DFT results

r²SCAN+rVV10 predicts that Rh substituting for Pt (site 1 of 2) in TiSnPt2S8 in P2/m (1 in 4) has an energy of substitution of 0.26 eV.
PBEsol gives Ti substituting for Hf (site 1 of 2) in Hf2InTe4 in P2/m (1 in 8) an energy of substitution of 0.30 eV.
HSE06+D3(BJ) gives Bi_S (site 1 of 2) in tantalum sulfide (TaS2) in R-3m (substitution level 1/16) an energy of substitution of 2.50 eV.
LDA predicts that Sn_As in Sc4PAsSb2 in P2/m (substitution level 1/4) (remark: doubtful: it includes the strain energy of another functional's geometry) has an energy of substitution of 2.29 eV.
PBEsol predicts that Co substituting for Fe in Fe4Pd5 in I4/mmm (1 in 12) (remark: doubtful: the result may have an error that comes from the set-up or the analysis) has an energy of substitution of -0.02 eV.
SevenNet-0 (machine-learned potential) gives S substituting for F (6-fold site) in Cs2RbTiF6 in I4/m (1 in 18) an energy of substitution of 2.30 eV.
PBEsol gives Pb substituting for Sn in Ti2ZnSn in P4/mmm (1 in 8) an energy of substitution of 0.90 eV.
PBEsol predicts that Ni substituting for Co (11-fold site) in CuCo2Sn2 in P2/c (1 in 12) (remark: doubtful: it relaxed to a cell whose proportions differ from the given one's by over 8%) has an energy of substitution of -0.30 eV.
r2SCAN predicts that Sc_Y in YZrHCl in R3m (substitution level 1/7) has an energy of substitution of -0.11 eV.
r2SCAN gives Br_Te in La3Te2S in P-3m1 (substitution level 1/8) an energy of substitution of 0.46 eV.
PBEsol gives O substituting for F in CsSrF3 in Pm-3m (1 in 21) an energy of substitution of 4.21 eV.
HSE06 gives Cr substituting for Ge in Ge in P-3m1 (1 in 36) (remark: doubtful) an energy of substitution of 2.07 eV.
r²SCAN+D4 predicts that Cl substituting for Te (site 5 of 5) in La2Te5 in P21/m (1 in 20) (remark: doubtful: it includes the strain energy of another functional's geometry) has an energy of substitution of -0.45 eV.
HSE06 predicts that Ge_Al in LiAlSi2O6 in C222 (substitution level 1/4) has an energy of substitution of 6.50 eV.
PET-OMat-S (machine-learned potential) gives Ag_Mn in φ-Mn3Al10 (substitution level 1/6) an energy of substitution of 1.53 eV.
LDA predicts that Bi_Te (next to 1 Cd and 3 Hg) in Cd3HgS2Te2 in R3m (substitution level 1/8) (remark: doubtful: it includes the strain energy of another functional's geometry) has an energy of substitution of 1.10 eV.